Simulation summary

compound & symmetry & system & functional & remark & result \\
\hline
Mg3Hf2 & R-3m & (11-20) face, 7.9 Å film & DFT (PBEsol) & doubtful & density of electronic states g(E) within roughly 0.2 eV on either side of the Fermi level 0.895 states/eV per atom \\
HfSi2 & - & thin film exposing the (0001) face, about 11 Å thick, with Nb for the outermost Hf & vdW-DF-cx & - & density of electronic states g(E) within roughly 0.2 eV on either side of the Fermi level 0.638 states/eV per atom \\
Ti2Pt2Pd & P4/mbm & (1 0 0) face, 7.3 Å film & DFT (PBEsol) & - & density of electronic states g(E) within roughly 0.2 eV on either side of the Fermi level 1.278 states/eV per atom \\
ScBN2 & C2/m & (0 0 1) face, 9.8 Å film & DFT (PBEsol) & - & density of electronic states g(E) within roughly 0.2 eV on either side of the Fermi level 0.132 states/eV per atom \\
AgCu & Cmmm & (0 0 1) face, 4.1 Å film & DFT (LDA) & doubtful: the k-mesh, or the interpolation on it, may be too coarse & density of electronic states g(E) within roughly 0.2 eV on either side of the Fermi level 0.341 states/eV per atom \\
SrNbIr & P4/nmm & (100) surface, 6.8 Å film & hybrid DFT (HSE06) & - & density of electronic states g(E) within roughly 0.2 eV on either side of the Fermi level 0.898 states/eV per atom \\
MoCoGe & Pnma & (0 0 1) face, 13.9 Å film & DFT (PBEsol) & - & density of electronic states g(E) within roughly 0.2 eV on either side of the Fermi level 0.925 states/eV per atom \\
Ag9Cu & P4/m & (1 0 1) face, 10.1 Å film & rev-vdW-DF2 & doubtful: the k-mesh, or the interpolation on it, may be too coarse & density of electronic states g(E) within roughly 0.2 eV on either side of the Fermi level 0.298 states/eV per atom \\
Zr6VGa2 & P-62m & (10-10) face, 19.6 Å film & DFT (PBEsol) & - & density of electronic states g(E) within roughly 0.2 eV on either side of the Fermi level 1.071 states/eV per atom \\
Sr3Cu2O5 & Immm & - & DFT (r2SCAN) & - & density of electronic states g(E) within roughly 0.2 eV on either side of the Fermi level 0.222 states/eV per atom \\
Ta2Mo9 & P-1 & (001) surface, 13.6 Å film & DFT (PBEsol) & - & density of electronic states g(E) within roughly 0.2 eV on either side of the Fermi level 0.749 states/eV per atom \\
ZrNbRu2 & Fm-3m & - & hybrid DFT (HSE06) & - & density of electronic states g(E) within roughly 0.2 eV on either side of the Fermi level 0.512 states/eV per atom; mean Fermi velocity ⟨v_F⟩ 4.914 10⁵ m/s \\
RuFe2Al3 & P4/mmm & (1 1 0) face, 4.1 Å film & PBEsol+SOC & - & density of electronic states g(E) within roughly 0.2 eV on either side of the Fermi level 0.931 states/eV per atom; largest atomic spin magnetic moment 2.121 Bohr magnetons; largest single-atom μ_orb (magnitude) 0.072 Bohr magnetons \\
Co2PdNi2 & R-3m & - & DFT (LDA) & - & density of electronic states g(E) within roughly 0.2 eV on either side of the Fermi level 1.285 states/eV per atom; spin polarization around the Fermi energy -69.74 %; largest atomic spin magnetic moment 1.648 Bohr magnetons \\
VMnRuCo & F-43m & (1 1 0) face, 8.2 Å film & optB86b-vdW & doubtful & density of electronic states g(E) within roughly 0.2 eV on either side of the Fermi level 1.056 states/eV per atom; spin polarization around the Fermi energy 11.82 %; largest atomic spin magnetic moment 3.548 Bohr magnetons \\
Au3AgIn5 & I-4m2 & - & hybrid DFT (HSE06) & - & density of electronic states g(E) within roughly 0.2 eV on either side of the Fermi level 0.295 states/eV per atom \\
Ag2Al & C2/c & (1 0 0) face, 14.2 Å film & DFT (LDA) & - & density of electronic states g(E) within roughly 0.2 eV on either side of the Fermi level 0.300 states/eV per atom \\
Ti2GaN & R3m & (11-20) surface, 4.4 Å film & hybrid DFT (HSE06) & - & density of electronic states g(E) within roughly 0.2 eV on either side of the Fermi level 0.267 states/eV per atom \\
RuB & Immm & (1 0 0) face, 7.2 Å film & r2SCAN+SOC & - & density of electronic states g(E) within roughly 0.2 eV on either side of the Fermi level 0.580 states/eV per atom \\
ScZrN2 & R-3m & - & DFT (PBEsol) & - & density of electronic states g(E) within roughly 0.2 eV on either side of the Fermi level 0.241 states/eV per atom; mean Fermi velocity ⟨v_F⟩ 8.163 10⁵ m/s \\
Ta3NbC2N2 & P-6m2 & - & r2SCAN+SOC & - & density of electronic states g(E) within roughly 0.2 eV on either side of the Fermi level 0.512 states/eV per atom \\
AuAg3 & Cmcm & (001) surface, 7.1 Å film & DFT (r2SCAN) & doubtful: the k-mesh, or the interpolation on it, may be too coarse & density of electronic states g(E) within roughly 0.2 eV on either side of the Fermi level 0.509 states/eV per atom \\
NbW2Mo3 & Cmmm & - & r2SCAN+SOC & - & density of electronic states g(E) within roughly 0.2 eV on either side of the Fermi level 0.441 states/eV per atom \\
Ca2Cu3Ge & P63/mmc & (10-10) surface, 13.8 Å film & DFT (PBEsol) & - & density of electronic states g(E) within roughly 0.2 eV on either side of the Fermi level 0.518 states/eV per atom \\